Simulation summary

According to HSE06 on r2SCAN geometries, an O atom (bonded to 1 In and 2 Zn; 3.06 Å from the defect) at an O vacancy holding two H (charge 0; as two H on metals; the missing O was bonded to 2 In and 1 Zn; nearest metals In at 2.1 Å, In at 2.5 Å, Zn at 2.5 Å, Zn at 2.6 Å and Zn at 3.7 Å) in amorphous InGaZnO4 of low density (4.75 g/cm³) (remark: such values missed their lab check; a learned potential made the glass) has a ¹⁷O QCC (C_Q) of 5.59 MHz.